[DD-r2SCAN] HfZrO4 (No. 7), O self-interstitial, net spin 0 μB at charge +2 and 1 μB at charge +1, in a metastable form at charge +1 (remark: one charge is never the lowest (negative U)): offset ΔQ of the potential energy curve minima for charge states +2 and +1 = 3.73 amu^½ Å, maximum atomic displacement between charge states +2 and +1 = 0.44 angstrom
[HSE06 ΔSCF on r2SCAN+rVV10 geometries] GaN(10-10) (clean surface), surface N atom (bonded to 3 Ga, and to Al of the adsorbate; 0.1 Å above the adsorbate-free surface's top heavy atom) beside intact adsorbed AlMe3, coverage 1.01 per nm² (remark: its lab check passed, but had no case like this; partly dissociated, with a bond stretched by over 18%; at best metastable, as a reacted form is lower): BE(N 1s) relative to E_vac of the surface prior to adsorption (single-line experimental calibration) = 402.23 eV, N 1s relative binding energy (substrate line set to zero) = 0.44 eV
[r2SCAN+rVV10] α-cristobalite SiO2(101) with a single-silanol density of 4.9 nm⁻², gain peak (mostly the symmetric C-H stretch of CH3 bonded to N) in the infrared difference spectrum (after less before, reacting groups only, field normal to the surface, 20 cm-1 line width) of the step O-HfCl3* + MeNH2 → O-HfCl2(NHMe)* + HCl (earlier: HfCl4 binds at O-H and loses Cl as HCl), 1.6 nm² cell (remark: such values missed their lab check in r2SCAN+rVV10; the product may have lower forms): harmonic frequency = 3003 cm⁻¹
[RPBE//r2SCAN+rVV10] hydroxylated α-Al2O3(1-102) with 4.1 μ1-OH and 4.1 μ-OH per nm², etch step *Al + *OH + HI(g) → *Al-I + H2O(g) (HI turning OH into H2O), 1.22 nm² cell (remark: not checked against measurements; a better way to the gas may need less; no saddle was found): maximum energy increase from any state to any later state along the reaction path, counting desorption = 0.82 eV